Calculations on As_Si-Si_i in c-elemental silicon (N↑ − N↓ equivalent to 1 μB at q = +2 and 0 μB at q = +1, higher-lying local minimum at q = +1) with r²SCAN + one-dimensional multiphonon theory with HSE06 coupling (remark: one charge is never the lowest (negative U); it has rearranged away from the named sites; the pair isn't bound at some charges; such values missed their lab check badly, and real capture can be far faster) yield a σ_p(T = 300 K) for direct multiphonon capture of a hole at a defect of charge +1 of 2.1e-17 cm².
Calculations on C_Si-V_N in β-trisilicon tetranitride (on N bonded to 3 Si at 1.73 Å on average, magnetization 1 μB per cell at charge 0 and 0 μB per cell at charge -1, not the lowest-energy form at charge -1) with HSE06 + one-dimensional multiphonon theory (remark: from an extrapolated curve; other routes probably dominate; such values missed their lab check badly, and real capture can be far faster) yield a σ_p(T = 300 K) for direct multiphonon capture of a hole at a defect of charge -1 of 1.1e-21 cm², a σ_p(T = 150 K) for direct multiphonon capture of a hole at a defect of charge -1 of 3.7e-22 cm², a σ_p(T = 450 K) for direct multiphonon capture of a hole at a defect of charge -1 of 5.5e-21 cm², a C_p (300 K, direct multiphonon capture, defect charge q = -1 before capture) of 1.3e-14 cm³/s and an E_a(σ_p) near 300 K, q = -1 before capture of 0.08 eV.
Calculations on the point defect V_S in 2H-moly disulfide (#194) (total magnetic moment 0 μB for q = 0 and 1 μB for q = -1) with HSE06 + one-dimensional multiphonon theory (remark: may be a broken-symmetry spin state; from an extrapolated curve; other routes probably dominate; such values missed their lab check badly, and real capture can be far faster) yield a direct MPE electron capture cross section at 300 K (initial charge 0) of 1.5e-22 cm², a direct MPE electron capture cross section at 450 K (initial charge 0) of 4.9e-21 cm², a nonradiative electron capture coefficient at 300 K, direct multiphonon emission, for a center initially in charge state 0 of 1.3e-15 cm³/s and an apparent activation energy for thermally activated electron capture, from σ_n(T) near 300 K, capture at charge 0 of 0.22 eV.
With r²SCAN + one-dimensional multiphonon theory with HSE06 coupling, we obtain for C_As-V_Ga in zinc-blende gallium monoarsenide (#216) (N↑ − N↓ equivalent to 0 μB at q = 0 and 1 μB at q = -1, higher-lying local minimum at q = -1) (remark: the same atoms are lower as another defect; the pair isn't bound at some charges; one vibration describes it poorly; such values missed their lab check badly, and real capture can be far faster) a direct MPE electron capture cross section at 300 K (initial charge 0) of 3e-16 cm².
Calculations on P on Ge's site next to Sb on Ge's site in diamond-cubic Ge (Fd-3m) (net spin 0 μB at charge +2 and 1 μB at charge +1) with HSE06 + one-dimensional multiphonon theory (remark: one charge is never the lowest (negative U); the pair isn't bound at some charges; from an extrapolated curve; near or past the s-wave limit, so it only shows fast capture; such values missed their lab check badly, and real capture can be far faster) yield a direct MPE electron capture cross section at 300 K (initial charge +2) of 3e-13 cm², a direct MPE electron capture cross section at 150 K (initial charge +2) of 2.9e-13 cm², a direct MPE electron capture cross section at 450 K (initial charge +2) of 2.7e-13 cm², a nonradiative electron capture coefficient at 300 K, direct multiphonon emission, for a center initially in charge state +2 of 7.6e-06 cm³/s and an apparent activation energy for thermally activated electron capture, from σ_n(T) near 300 K, capture at charge +2 of 0.00 eV.
With DD-r²SCAN + one-dimensional multiphonon theory with HSE06 coupling, we obtain for C_Si-V_Ge in zinc-blende Si0.5Ge0.5 (ordered compound, not a random alloy, M_tot(q = -1) = 1 μB, M_tot(q = -2) = 0 μB) (remark: the same atoms are lower as another defect; such values missed their lab check badly, and real capture can be far faster) a direct MPE electron capture cross section at 300 K (initial charge -1) of 4.6e-16 cm².
Calculations on Cd_Ga-Cd_Ga in wurtzite gallium mononitride (total magnetic moment 2 μB for q = 0 and 1 μB for q = -1) with DD-r²SCAN + one-dimensional multiphonon theory with HSE06 coupling (remark: from an extrapolated curve; near or past the s-wave limit, so it only shows fast capture; such values missed their lab check badly, and real capture can be far faster) yield a σ_p(T = 300 K) for direct multiphonon capture of a hole at a defect of charge -1 of 1.7e-13 cm².
With DD-r²SCAN + one-dimensional multiphonon theory with HSE06 coupling, we obtain for the point defect H_i in 2H-tungsten(IV) sulfide (#194) (N↑ − N↓ equivalent to 0 μB at q = +1 and 1 μB at q = 0, higher-lying local minimum at q = +1) (remark: one vibration describes it poorly; such values missed their lab check badly, and real capture can be far faster) a σ_p(T = 300 K) for direct multiphonon capture of a hole at a defect of charge 0 of 1.1e-15 cm².
Calculations on Ta on Ga's site in zinc-blende GaP (F-43m) (net spin 2 μB at charge 0 and 1 μB at charge -1) with HISS + one-dimensional multiphonon theory with HSE06 coupling (remark: the spin is unsure; one charge would lose its carrier to a band; such values missed their lab check badly, and real capture can be far faster) yield a direct MPE electron capture cross section at 300 K (initial charge 0) of 4.1e-16 cm².
Calculations on Mg_Hf-V_O in ordered Hf0.5Zr0.5O2 (#7) (at an O site coordinated by 2 Hf and 1 Zr (mean distance 2.11 Å), magnetic moment 1 μB in charge state +1 and 0 μB in charge state 0) with r²SCAN + one-dimensional multiphonon theory with HSE06 coupling (remark: one charge is never the lowest (negative U); the host also self-traps holes; from an extrapolated curve; such values missed their lab check badly, and real capture can be far faster) yield a σ_p(T = 300 K) for direct multiphonon capture of a hole at a defect of charge 0 of 1e-17 cm².
Calculations on the point defect Ba_Zr in monoclinic zirconium(IV) oxide (total magnetic moment 2 μB for q = +2 and 1 μB for q = +1) with r²SCAN + one-dimensional multiphonon theory with HSE06 coupling (remark: the same atoms are lower as another defect; one charge would lose its carrier to a band; the host also self-traps holes; from an extrapolated curve; such values missed their lab check badly, and real capture can be far faster) yield a σ_p(T = 300 K) for direct multiphonon capture of a hole at a defect of charge +1 of 1e-20 cm².
Calculations on a defect pair of a substitutional Ga impurity at the Si site and a substitutional vanadium impurity at the Si site in 4H-carborundum (hk configuration on Si sites, total magnetic moment 1 μ_B for q = -1 and 2 μ_B for q = -2) with HSE06 + one-dimensional multiphonon theory (remark: the pair isn't bound at some charges; such values missed their lab check badly, and real capture can be far faster) yield a direct MPE electron capture cross section at 300 K (initial charge -1) of 3.1e-18 cm², a direct MPE electron capture cross section at 150 K (initial charge -1) of 8.9e-19 cm², a direct MPE electron capture cross section at 450 K (initial charge -1) of 5.4e-18 cm², a nonradiative electron capture coefficient at 300 K, direct multiphonon emission, for a center initially in charge state -1 of 6.1e-11 cm³/s and an apparent activation energy for thermally activated electron capture, from σ_n(T) near 300 K, capture at charge -1 of 0.04 eV.
With r²SCAN + one-dimensional multiphonon theory with HSE06 coupling, we obtain for the point defect Ni_Cd in zinc-blende cadmium(II) telluride (total magnetic moment 2 μB for q = 0 and 1 μB for q = -1) (remark: other routes probably dominate; depends on where the coupling is taken; such values missed their lab check badly, and real capture can be far faster) a direct MPE electron capture cross section at 300 K (initial charge 0) of 6.9e-22 cm².
With DD-r²SCAN + one-dimensional multiphonon theory with HSE06 coupling, we obtain for the point defect Sn_La in hexagonal lanthanum sesquioxide (total magnetic moment 1 μB for q = 0 and 0 μB for q = -1) (remark: one charge is never the lowest (negative U); other routes probably dominate; such values missed their lab check badly, and real capture can be far faster) a direct MPE electron capture cross section at 300 K (initial charge 0) of 1.2e-23 cm².
With HISS + one-dimensional multiphonon theory with HSE06 coupling, we obtain for W_In-V_Zn in indium gallium zinc oxide (#10) (cation-ordered structure, In site coordinated by 6 O, average distance 2.19 Å, total magnetic moment 1 μB for q = +2 and 0 μB for q = +1) (remark: other routes probably dominate; such values missed their lab check badly, and real capture can be far faster) a direct MPE electron capture cross section at 300 K (initial charge +2) of 1.8e-21 cm².
Calculations on Zn on Hf's site in HfSiO4 (I41/amd) (net spin 1 μB at charge -1 and 0 μB at charge -2) with HISS + one-dimensional multiphonon theory with HSE06 coupling (remark: one charge is never the lowest (negative U); the carrier changes its orbital on the way; from an extrapolated curve; other routes probably dominate; such values missed their lab check badly, and real capture can be far faster) yield a σ_p(T = 300 K) for direct multiphonon capture of a hole at a defect of charge -2 of 3e-15 cm².